DFT results

compound  symmetry  system  functional  remark  result
zinc-blende gallium phosphide  -  Si substitutional on P (SiP), charge 0, spin 1/2, about Cs symmetry, nucleus: P with 4 Ga at 2.36 to 2.39 Å, 3.82 Å from the atom with the most spin, mean of 2 alike  r2SCAN on HSE06 geometries  probably depends on the cell's size; sensitive to the k-mesh; the isotropic part lacks core polarization  isotropic hfcc a(³¹P) 31.7 MHz; anisotropic part of the ³¹P hyperfine tensor, (A∥ − a_iso)/2 18.9 MHz
rocksalt Al0.75Sc0.25N co-doped with 4.17% Hf on the cation sublattice and 4.17% C on the anion sublattice  -  fully relaxed Al34Sc12Hf2C2N46 supercell, one special quasi-random structure  PBEsol  the same calculation in r2SCAN+rVV10 missed its lab check  energy above the wurtzite phase 73.4 meV per formula unit
vacant Si site near the boundary between Si4O5N2 and a Si(001) substrate  -  site coordinated to 4 Si in the Si layer, 2.1 Å from interface 1, Fermi level at the top of the Si valence band, with respect to elemental Si  HSE06  one site in one model; a nearby site is lower; a lower state of another sort isn't counted; a broken-symmetry spin state; not checked against measurements  formation energy, charge state 0 3.75 eV
rutile SnO2  P42/mnm  vacancy of O, net spin 1 μB at charge +1 and 0 μB at charge 0  HSE06  -  donor level (+1/0) above Ev 2.48 eV; donor level (+1/0) below Ec 0.38 eV
gas-phase reaction Al(NH2)F2 + NH3 → Al(NH2)2F + HF  -  -  ωB97M-V//ωB97X-D3(BJ)  -  molar reaction enthalpy ΔrH at T = 298 K 90.3 kJ mol⁻¹; ΔGr at 1 bar and 100 °C 91.3 kJ mol⁻¹; ΔGr at 1 bar and 200 °C 91.2 kJ mol⁻¹; ΔGr at 1 bar and 300 °C 90.8 kJ mol⁻¹; ΔGr at 1 bar and 400 °C 90.2 kJ mol⁻¹
decomposition of surface-bound N2H4 to surface-bound NH2NH and H on Ir(211) with 1.8 coadsorbed CH2CHCH2 per nm²  -  simulation cell of 1.09 nm² in the surface plane  optB88-vdW//rev-vdW-DF2  not checked against measurements  reaction energy relative to isolated adsorbed species, without coadsorbate interactions -0.71 eV
reaction Mo(CH2CHCH2)Cp(CO)2* → Mo(CH2CHCH2)(CO)2* + (Cp)* on Mo(110) precovered with 11.4 O per nm²  -  simulation cell of 1.75 nm² in the surface plane  RPBE//rev-vdW-DF2  the layer has a lower arrangement that the search missed; the layer rearranges into a higher form than its reference, and a lower one may exist; a lower path may have been missed; only an estimate, as no saddle converged; DFT didn't follow the whole path  energy of the activated complex relative to the reactant in the gas phase 4.70 eV
AlN(0001), with three F for every four top Al atoms  -  N atom (bonded to 2 H and C, and to Al of the surface; donating 2 H bonds to F) of intact adsorbed aniline, coverage 1.00 per nm²  HSE06 ΔSCF on r2SCAN+rVV10 geometries  not checked against measurements; the slab has an unscreened polarization field; a bond of the surface opens  N 1s XPS chemical shift vs. N bonded to 2 H and C in gas-phase aniline (C6H5NH2) 1.83 eV
the reaction CH3CH2I* → CH2CH2I* + H* on Ru(0001) precovered with 1.9 (MeCp) per nm²  -  1.59 nm² cell  r2SCAN+rVV10//rev-vdW-DF2  the same calculation in rev-vdW-DF2 missed its lab check on clean surfaces' barriers; any barrier to entering the layer is left out; the saddle is mainly another motion than the bond's breaking; further bonds break past the saddle  energy of the activated complex relative to the reactant in the gas phase -1.31 eV
Ta2N  P-31m  interstitial Ir  PBEsol on r2SCAN geometries  not checked against measurements; a lower, disordered structure isn't counted  dissolution energy of Ir, referenced to bulk Ir 6.68 eV
a-GaZnO (Ga:Zn = 2:1)  -  O atom (of a hydroxyl; neighbours Zn at 1.93 Å (which has 4 O), Ga at 1.94 Å (6 O); H at 0.973 Å; 0.97 Å from the defect) at interstitial H (charge -1; as a hydroxyl; nearest metals Zn at 2.3 Å, Ga at 2.4 Å, Zn at 2.9 Å, Ga at 2.9 Å and Ga at 3.1 Å)  HSE06 ΔSCF on r2SCAN geometries  a learned potential made the glass; metals trap two of the electrons; includes a lasting rearrangement of the glass; without the cell's charged background, about 0.2 eV higher per unit of positive charge  O 1s core-level binding energy shift relative to the O average in the defect-free film 0.67 eV
gaseous IrO(Me-amd)(CO)  -  Me-amd: N,N'-dimethylacetamidinate  ωB97X-D3(BJ)  -  dipole moment 5.66 D
fifth transition state in the aqueous oxidation of the Si-Si bond of SiF3-SiF3 (a cluster model of silicon) by H2O2  -  3 further explicit waters, etchant at 1 mol/L, multistep oxidation; at this point: H transfer  ωB97M-V/SMD//B3LYP-D4  -  Si-Si Wiberg bond order (bond to the leaving group) 0.78; central Si atomic charge (IAO) 1.60 e; IAO atomic charge on the departing Si atom 1.51 e
C2H5 adsorbed on Al-terminated D023-ZrAl3(110)  -  -  rev-vdW-DF2  -  net Bader charge of the adsorbate -0.71 e; change in work function due to adsorption of one adsorbate per 1.47 nm² 0.05 eV; highest harmonic vibrational frequency of the adsorbate 2973 cm^-1
SiO2 on a 4H-SiC(1-100) substrate  -  C atom (bonded to 1 H at 1.10 Å and 3 Si at 1.86 to 1.87 Å; bonded to the added H; 1.1 Å into the 4H-SiC from the interface) at interstitial H (charge 0; spin moment 1 μB; 0.1 Å into the 4H-SiC from the interface) in a stack  r2SCAN ΔSCF on HSE06 geometries  atoms' shifts narrowly missed their lab check; one small model of the interface; the mean of any spin-split line  C 1s binding energy shift with respect to the same atom without the defect -0.10 eV
surface-fluorinated monoclinic HfO2(001) bearing 7.6 bridging fluorine atoms per square nanometer  -  C atom (bonded to 3 H and Si; one of 2 alike) of intact adsorbed SiMe2(NMe2)2, adsorbed at an areal density of 0.95/nm²  r2SCAN on r2SCAN+rVV10 geometries  one of several forms of this termination; the surface is metastable, as it has a lower form  Bader atomic charge q(C) in the electronic ground state -0.74 e; Bader charge on C in the core-hole state, including the charge of the hole -1.40 e; adsorbate Bader electron gain in the core-hole state (overstates charge transfer) 0.09; range of initial-state C 1s core-level shifts among like atoms (max − min) 0.14 eV
bare anatase TiO2(101)  -  ordered monolayer of the thiol C7H8S (R-SH → RS* + H*, R = benzyl, H* on a surface anion), 5.17 molecules per nm², 2 per cell  rev-vdW-DF2  protons moved, so the layer isn't quite the equation's product  ⟨N_bonds⟩ (molecule–surface) 1 per molecule; average S–Ti bond length (molecule–surface) 2.60 angstrom
amorphous SiO2 with 4.1 Si-CH3 per nm²  -  recoil ejection of Si from the surface, kick along the outward normal to the Si atom, which has 4 Si-O bonds to the surface and lies 5.60 Å below the highest atom, 1.45 nm² cell at 0 K, one trajectory after a recoil of 28.22 eV  r2SCAN molecular dynamics  a learned potential made the glass  outward z-displacement of Si at time 3.97 fs 0.54 angstrom; outward z-displacement of Si at time 8.38 fs 1.07 angstrom; outward z-displacement of Si at time 12.32 fs 1.51 angstrom; outward z-displacement of Si at time 17.44 fs 2.02 angstrom; outward z-displacement of Si at time 23.29 fs 2.54 angstrom; outward z-displacement of Si at time 30.13 fs 3.06 angstrom
the gas-phase ligand exchange MoO(CH3)3Cl + Al(CH3)3 → MoO(CH3)4 + Al(CH3)2Cl  -  -  r2SCAN-D4//ωB97X-D3(BJ)  not checked against measurements  molar reaction enthalpy ΔrH at T = 298 K 5.6 kJ mol⁻¹
product complex (PC) for the ligand exchange MoOCl3(g) + Zn(C2H5)2(g) → MoO(C2H5)Cl2(g) + Zn(C2H5)Cl(g)  -  total electron spin 1/2  r2SCAN-D4//ωB97X-D3(BJ)  not checked against measurements  H_rel (298 K, separated reactants as zero) -151.6 kJ mol⁻¹
clean β-Si3N4 (0001) surface after reconstruction  -  one impact of a neutral 5 eV H atom, incident along the normal, aimed at a point 0.1 Å from the highest Si atom, on a line that passes 0.10 Å from Si 0.6 Å below the top and 1.66 Å from N at the top, slab at 0 K, at the moment of the greatest force on the projectile  HSE06 on r2SCAN geometries  not checked against measurements; one trajectory, not a mean  potential energy relative to the slab at rest and the projectile at infinity 5.11 eV
Si DB backed by three C atoms near the 4H-SiC(0001)/Al2O3 interface  -  0.8 Å into the 4H-SiC from interface 1, the Si face, (0001), of 4H-SiC against Al2O3, total charge 0, reaction: Si• + HCl → Si-Cl + H  LC-ωPBE  one path at one site in one model; the path dips below its end; not checked against measurements  relative energy of the final state (zero: separated neutral dangling bond and HCl gas molecule) 0.30 eV
α-GeSe  Pnma  Au on Ge's site  DD-RSH-CAM  a charge may not be stable; a further charge may be stable; this method missed its lab check  minimum stable charge state -3 e
WCl6 adsorbed on Si(100)-(2×1) with one OH and one H per dimer, all OH on the same side of the row  -  associative (non-dissociative) adsorption at 0.85 nm⁻²  r2SCAN+rVV10  the gap nearly closes, so it's sensitive to the cell and method; the surface is metastable, as it has a lower form; at best metastable, as a reacted form is lower in r2SCAN+rVV10  net Bader charge of the adsorbate -0.47 e; ΔE_vac on adsorption 1.08 eV; size of the Hirshfeld-partitioned spin moment on the adsorbed species 0.52 μ_B
hexagonal lanthanum oxide  No. 164  vanadium substitutional on La, total magnetic moment 1 μB for q = +1 and 2 μB for q = 0  HSE06  such values missed their lab check  FWHM at 0 K of the luminescence from electron capture by a centre of charge +1 0.58 eV
amorphous In-Ga-Zn oxide (In:Ga:Zn = 10:1:1)  -  O atom (neighbours Ga at 1.89 Å (which has 4 O), In at 2.13 Å (5 O), In at 2.19 Å (6 O)), defect-free, quenched sample 5, 1 eV broadening, energy scale calibrated to ZnO's measured peak  r2SCAN with half a core hole  not checked against measurements; a learned potential made the glass  O K-edge absorption intensity at the top of peak 1 of 3 (as a cross section) 0.92 Mb; σ_peak (O K-edge, 2nd of 3 peaks) 1.17 Mb; σ_peak (O K-edge XAS, peak 3 of 3) 0.44 Mb
reaction 4/3 Al(CH3CH(CH2)CH3)3(g) + 1/2 [RhCl(CO)2]2(g) → RhAl(s) + 1/3 AlCl3(g) + 4 CH3C(CH2)CH3(g) + 2 CO(g) + 2 H2(g)  -  -  ωB97M(2) with measured sublimation enthalpies and rev-vdW-DF2's formation energy of the solid  the same calculation in ωB97M-V missed its lab check  change in enthalpy on reaction, ΔH, at 298 K 0.72 eV
surface reaction AlH(CH3)2Cl(ads) + NiCl(ads) → AlH(CH3)Cl(ads) + Ni(CH3)Cl(ads) on Al-terminated NiAl(100)  -  -  harmonic transition-state theory on rev-vdW-DF2  this method missed its lab check on barriers; a bond is so stretched that an adsorbate may be little more than its pieces  log10 of the forward rate constant in site⁻¹ s⁻¹ at 200 °C and unit coverages 7.3; log10 of the forward rate constant in site⁻¹ s⁻¹ at 300 °C and unit coverages 8.2; log10 of the forward rate constant in site⁻¹ s⁻¹ at 400 °C and unit coverages 8.9
Ta2AlC  P63/mmc  V migration by the vacancy mechanism, on Al's site, paired with a vacancy of Al  PBEsol on r2SCAN geometries  -  μ(V) in the lowest-energy state 0 μ_B
MoSi2 (molybdenum disilicide)  No. 139  vacancy-mediated migration of Re, replacing molybdenum, with a molybdenum-site vacancy as its partner  optB86b-vdW on r2SCAN geometries  not checked against measurements; a structure wasn't relaxed in its final electronic state; an upper bound; activation energies built on it missed their lab check  migration energy in the (001) plane 6.04 eV; Em (3D), upper bound 8.65 eV; highest saddle-point energy for solute jumps, relative to the most stable solute–vacancy pair 6.04 eV
SiI on Ni/Si-terminated NiSi(111) in the presence of preadsorbed oxygen (13.0 × 10¹⁴ atoms/cm²)  -  simulation cell of 1.16 nm² in the surface plane  rev-vdW-DF2  the surface itself rearranges; the layer rearranges into a lower form than its reference; an adsorbed state may be short-lived; the layer has a lower arrangement that the search missed; may include a further rebuilding of the surface  net Bader charge of the adsorbate 0.46 e; work-function difference between the surface with and without the adsorbate 0.00 eV; highest harmonic vibrational frequency of the adsorbate 407 cm^-1
H3PO4-induced splitting of SiF3-OSi(OH)3 (SiO2 model cluster) at its Si–O bond under aqueous conditions  -  associative attack at 1 molar etchant, with 4 more water molecules included explicitly  ωB97M-V/SMD//B3LYP-D4  this method missed its lab check; in ωB97M-V/SMD it lies below a neighboring minimum, so is no barrier from that side  free energy of the H-transfer transition state TS4 relative to the isolated reactants at 25 °C 32.4 kJ mol⁻¹